Computed values

MoSe₂, 2D form by r²SCAN+rVV10 -> ionization energy 5.54 eV
GeSb₂S₄, 2D form, in-plane strain: +0.5%, biaxial by HSE06@PBE (remark: doubtful: the step to a band edge, which was taken from another method's bands, may not hold here) -> ionization energy 6.34 eV
GaTe, sheet, on the lattice of GaSe by HSE06@PBE -> ionization energy 4.63 eV
MoSeTe, 2D form, in-plane strain: +1.2%, biaxial by r2SCAN meta-GGA -> ionization energy 5.28 eV
SiV2MoO10, sheet, +3% uniaxial strain in its plane, at right angles to a shortest lattice vector, other dimensions held by DFT-LDA -> ionization energy 8.45 eV
CrPSe₄, 2D form, in-plane strain: +6%, biaxial by DFT (PBEsol) -> ionization energy 5.52 eV
Ge2SSe, sheet, +1% biaxial strain in its plane by optB88-vdW -> ionization energy 5.03 eV
WMoS4, sheet by DFT (PBE) -> ionization energy 5.85 eV
CdCl₂, 2D form by DFT (PBE) -> ionization energy 8.05 eV
Hf₂SSe₃, 2D form by rev-vdW-DF2 -> ionization energy 5.89 eV
In₂SeS, 2D form, uniaxially strained in-plane by +4%, normal to a shortest lattice vector, remaining dimensions unchanged by PBEsol+D3 -> ionization energy 6.03 eV
SnGeS₂Se₂, 2D form by r2SCAN meta-GGA (remark: doubtful) -> ionization energy 6.49 eV
Mo₂Te₃S, 2D form, in-plane strain: +1.2%, biaxial by r2SCAN meta-GGA (remark: doubtful) -> ionization energy 4.88 eV
PbMgO₂, 2D form by DFT (PBE) -> ionization energy 4.41 eV
CdSn3O4, sheet by DFT (PBEsol) (remark: doubtful) -> ionization energy 5.22 eV
Sb₂Se₂Te, 2D form, in-plane strain: +1.5%, biaxial by HSE06@PBE -> ionization energy 5.82 eV
LiGaCl4, sheet by PBE+D3(BJ) -> ionization energy 7.85 eV
SnBi2Te4, sheet, on the lattice of GeBi2Te4 by DFT-LDA -> ionization energy 4.99 eV
HfZr₂S₆, 2D form by DFT-LDA -> ionization energy 6.51 eV
ZrPI, 2D form by HSE06@PBE (remark: doubtful) -> ionization energy 6.78 eV
GeBiGaSe₄, 2D form by r2SCAN meta-GGA -> ionization energy 5.55 eV
Hf₃ZrSe₇Te, 2D form, in-plane strain: +1.2%, biaxial by DFT (PBE) -> ionization energy 5.10 eV
PdSeO3, sheet, +3% biaxial strain in its plane by DFT-LDA -> ionization energy 5.76 eV
MoS₃, 2D form, uniaxially strained by +0.75% along a shortest lattice vector by DFT (PBE) (remark: doubtful: the cells may differ in a second way, such as a distortion that only some of them made, so their differences needn't come from the stated change) -> ionization energy 6.51 eV
TiBr₂, 2D form, at the lattice parameters of ZrBr₂ by DFT-LDA -> ionization energy 4.50 eV
Zr₃TiS₈, 2D form by r2SCAN meta-GGA -> ionization energy 6.66 eV
Mo₂SSe₃, 2D form by r²SCAN+rVV10 (remark: doubtful) -> ionization energy 5.55 eV
MoSeS, 2D form by r²SCAN+rVV10 (remark: doubtful) -> ionization energy 5.51 eV
NbReS₄, 2D form, in-plane strain: +0.8%, biaxial by DFT (PBEsol) -> ionization energy 5.74 eV
BiInS₃, 2D form by HSE03 -> ionization energy 6.44 eV
Zr2Se3S, sheet, -1.5% biaxial strain in its plane by DFT-LDA -> ionization energy 5.61 eV
HfZrTiSe6, sheet by DFT (PBEsol) -> ionization energy 5.30 eV